DFT results

| Compound | Space group | Case | Theory | Remark | Result |
|---|---|---|---|---|---|
| monoclinic Ga2S3 | Cc | interstitial Mn | DFT (r2SCAN) | may include the filling of a band | binding energy of one added Mn atom -1.77 eV |
| BeGe2N4Zn | I-4 | manganese interstitial defect | DFT (r2SCAN) | with the framework broken | binding energy of one added Mn atom -5.25 eV |
| β-N4Si3 | - | manganese interstitial defect | DFT (r2SCAN) | - | binding energy of one added Mn atom -4.92 eV; volume that one added Mn atom takes up 2.6 Å³; change of the cell's net moment with one Mn atom added 3 μB |
| ordered In0.75Al0.25N | Cm | manganese interstitial defect | DFT (r2SCAN) | may include the filling of a band, with the framework broken | binding energy of one added Mn atom -3.10 eV |